Simulation summary

We ran r²SCAN+rVV10 on the 5-cation-layer free-standing (111) slab of cubic P-43m HfO2 (4 H2O(ads) per side per cell, cell area 44 Å²) (remark: not checked against measurements; the film left that phase as it relaxed, and what it became depends on the search) and found that its surface excess energy per unit area relative to the parent crystal and gaseous H2O at 0 K, averaged over both sides is -0.495 J/m² and its energy with respect to the bulk monoclinic (P21/c) phase and isolated H2O at 0 K is 15.1 meV per cation.
When a polar o-phase (Pca21) Hf0.5Zr0.5O2 (001) film with 6 layers of metal ions and vacuum on both sides (polar axis along c, alternating Hf/Zr layers, substitution of 2 F for one O, 1 per face per 26 Å² cell, face polarity labels taken from the as-cut slab) is calculated with one-shot HSE06 on r²SCAN+rVV10 orbitals and geometries (remark: not checked against measurements; the film left that phase as it relaxed, and what it became depends on the search), the slab excess energy over the bulk crystal and isolated HF and H2O at 0 K, divided by the combined area of both faces is -0.258 J/m² and the formation energy relative to bulk monoclinic P21/c and gas-phase HF and H2O at 0 K is -4.3 meV per cation.